[r2SCAN on HSE06 geometries] zircon-type hafnium(IV) silicate, point defect Sb_Hf, charge -2, spin 1/2, about D2d symmetry, nucleus: O with 1 Si at 1.61 Å and 1 Hf at 2.03 Å, 2.64 Å from the atom with the most spin, mean of 4 alike (remark: this charge is never the stable one; in a test radical the isotropic part was over 25% off the all-electron value): Fermi contact hyperfine coupling a_iso of ¹⁷O = -95.8 MHz, anisotropic part b of the ¹⁷O hyperfine interaction (A∥ = a_iso + 2b) = -8.53 MHz
[r2SCAN+rVV10] antipolar orthorhombic (Pbca) ZrO2 with Sc on 12.5% of the cation sites and W on 6.25% of the cation sites, stress-free, one quasi-random Zr26Sc4W2O64 cell: CN_eff(Sc) = 6.8, average bond length of Sc = 2.166 Å, CN_eff(Zr) = 6.7, average bond length of Zr = 2.143 Å, CN_eff(W) = 6.3, average bond length of W = 1.970 Å
[PBEsol on rescaled r2SCAN geometries] Mo3Si in Pm-3n, Cl trapped at a vacancy of Mo, Cl next to 6 Mo and 3 Si, including the vacancy's formation, Cl taken from Cl2 gas, removed Mo referred to the pure element (remark: not checked against measurements): heat of solution without zero-point correction = 3.61 eV, energy of solution corrected for zero-point vibrations using r2SCAN frequencies = 3.64 eV
[RPBE on rescaled rev-vdW-DF2 geometries] F out-diffusion at the Si/Ti-terminated TiSi(210) surface, axes b < c < a, the most weakly bound atom of an adsorbed layer of 10.3 F atoms/nm² (10 per cell), with the others left on the surface, from its most stable site up to 2.15 Å deep to that on the surface (remark: not checked against measurements; metastable, as a structure with a displaced host atom lies over 1 eV lower; not the effective barrier, as the route passes a lower minimum that would trap the atom): energy of the saddle point relative to the starting site, without zero-point energy = 0.04 eV
[r2SCAN+rVV10] a single Co adatom on Cu(111) with a quarter monolayer of N (remark: this method missed its lab check on metal adatoms; functionals disagree on its spin; the added element's arrangement is assumed; one such structure, met by chance): free-atom-referenced adsorption energy once the atom has entered or restructured the surface = -5.553 eV
[harmonic transition-state theory on optB88-vdW//rev-vdW-DF2] reaction Ir(C2H4)2(acac)* → Ir(CH3C(O)CC(CH3)O)(C2H4)2* + H* on Ir(111) precovered with 11.2 Al per nm², 1.61 nm² cell, acac: acetylacetonate (remark: the same calculation in rev-vdW-DF2 missed its lab check on clean surfaces' barriers; the barrier may be too high, as the path starts above the reactants' lowest state; the surface itself rearranges; the search may have missed a lower arrangement of the layer; may be too fast, as any rise to the separated fragments isn't counted): log10 γ at 300 °C, γ = reaction probability per gas-surface collision = 0.0
[HSE06 on r2SCAN geometries] a-GaZnO (Ga:Zn = 2:1), O atom (bonded to 3 Ga; 3.08 Å from the defect) at an O vacancy (charge 0; the missing O was bonded to 2 Ga and 1 Zn; nearest metals Ga at 1.4 Å, Zn at 1.7 Å, Ga at 1.8 Å, Zn at 3.3 Å and Ga at 3.5 Å) (remark: such values missed their lab check; a learned potential made the glass): C_Q(¹⁷O) = 4.37 MHz
[r2SCAN with semicore states] a-InZnO (In:Zn = 5:1), In atom (bonded to 6 O at 2.05 to 2.62 Å), defect-free, quenched sample 4 (remark: such values missed their lab check, which had only other elements; a learned potential made the glass): ¹¹⁵In quadrupole coupling C_Q (eQV_zz/h) = 322 MHz